| Formula | Symmetry | Functional | Remark | Result |
|---|---|---|---|---|
| Mo(110) on corundum-structured Al2O3(11−20) | - | r²SCAN+rVV10 | - | metal–substrate distance 1.65 angstrom |
| P-31m CdAs2O6(10-12) on Fm-3m Rb2O(110), fit 4 | - | r²SCAN+rVV10 with HSE06 band edges | - | valence-band offset (film minus the substrate) -2.96 eV; conduction-band offset (film minus the substrate) -1.48 eV |
| Pnma Ru4Si3(001) on Pm-3m ScAl3(100) | - | r²SCAN+rVV10 | - | work of separation per unit area 3.54 J/m2; shortest interfacial contact distance 2.41 angstrom; contact potential difference 0.890 eV |
| CsS(011) [Immm] covered by Al(100) [Fm-3m] | - | r²SCAN+rVV10 | this method failed a lab check: work of separation | work of separation per unit area 0.268 J/m2 |
| CuInS2(101) [I-42d] covered by KNO3(11-20) [R3m] | - | r²SCAN+rVV10 | - | work of separation per unit area 0.370 J/m2; shortest interfacial contact distance 2.28 angstrom; interfacial dipole shift -1.66 eV |
| TaO2(101) [P42/mnm]/AgInTe2(110) [I-42d] | - | r²SCAN+rVV10 with HSE06 band edges | this method failed a lab check: a barrier's change between two metals on one substrate | n-type barrier height 0.127 eV; p-type barrier height 0.670 eV |
| HfO2(101) [P42/nmc] covered by Sb2Te3(0001) [R-3m] | - | r²SCAN+rVV10 | - | work of separation per unit area 0.331 J/m2; shortest interfacial contact distance 3.21 angstrom; interfacial dipole shift -0.200 eV |
| LaAlO3(0001) [R-3c] covered by Ag(111) [Fm-3m], coincidence cell 3 | - | r²SCAN+rVV10 | - | shortest interfacial contact distance 2.35 angstrom; interfacial dipole shift 1.31 eV |
| F-43m AlSb(100) on I4/mcm SrS2(001) | - | r²SCAN+rVV10 with HSE06 band edges | - | valence-band offset (film minus the substrate) -0.0103 eV; conduction-band offset (film minus the substrate) -0.832 eV |
| KBr(100) [Fm-3m] covered by SiC2N4(100) [Pn-3m] | - | r²SCAN+rVV10 | - | work of separation per unit area 0.539 J/m2; shortest interfacial contact distance 2.32 angstrom; interfacial dipole shift 2.21 eV |
| Cu2MgSiS4(010) [Pmn21]/HfO2(101) [P42/nmc] | - | r²SCAN+rVV10 with HSE06 band edges | - | valence-band offset (film minus the substrate) 2.66 eV; conduction-band offset (film minus the substrate) -0.540 eV |
| R-3m As(0001) on I4/mcm Fe2B(101) | - | r²SCAN+rVV10 | - | work of separation per unit area 1.52 J/m2; shortest interfacial contact distance 2.10 angstrom; contact potential difference 0.192 eV |
| ZrSi2O6 | No. 15 | r2SCAN meta-GGA | - | bulk modulus B 100 GPa |
| Fm-3m Au(110) on P-3m1 PtS2(0001), fit 2 | - | r²SCAN+rVV10 | - | shortest interfacial contact distance 2.38 angstrom; interfacial dipole shift -0.100 eV |
| film of Au3Ga on amorphous HfO2 | - | r²SCAN with HSE06 band edges | a learned potential made the glass; doubtful | p-type barrier height 3.69 eV |
| film of CoHf on amorphous ZrO2 | - | r2SCAN meta-GGA | a learned potential made the glass | work function Φ of the detached electrode 3.66 eV; unrelaxed interfacial separation energy per unit area 3.41 J/m2 |
| Ag2SiO3(010) [P212121] covered by TaSi2(10-10) [P6422] | - | r²SCAN+rVV10 | this method failed a lab check: work of separation | work of separation per unit area 2.72 J/m2 |
| AlF3(10-14) [R-3c]/SrTiO3(110) [Pm-3m] | - | r²SCAN+rVV10 with HSE06 band edges | - | valence-band offset (film minus the substrate) -2.98 eV; conduction-band offset (film minus the substrate) 4.43 eV |
| SrZrN2(10-14) [R-3m] covered by MgAl2Se4(0001) [R-3m] | - | r²SCAN+rVV10 | - | work of separation per unit area 0.386 J/m2; shortest interfacial contact distance 3.22 angstrom; interfacial dipole shift 0.491 eV |
| R-3m RbErS2(10-14) on Pm-3m BaSnO3(110) | - | r²SCAN+rVV10 with HSE06 band edges | 4f levels left out | valence-band offset (film minus the substrate) 2.29 eV; conduction-band offset (film minus the substrate) 2.87 eV |
| NaF(100) [Fm-3m]/GaN(100) [F-43m] | - | r²SCAN+rVV10 with HSE06 band edges | - | valence-band offset (film minus the substrate) -5.37 eV; conduction-band offset (film minus the substrate) 0.462 eV |
| LaYO3(100) [Pnma]/Al2O3(100) [C2/m] | - | r²SCAN+rVV10 with HSE06 band edges | - | valence-band offset (film minus the substrate) 0.465 eV; conduction-band offset (film minus the substrate) 0.183 eV |
| Zn2SiO4(21-31) [R-3] covered by V2AlC(0001) [P63/mmc] | - | r²SCAN+rVV10 | - | shortest interfacial contact distance 1.89 angstrom; interfacial dipole shift 0.715 eV |
| MnNi2(118) slab | No. 141 | r2SCAN meta-GGA | - | workfunction 4.45 eV |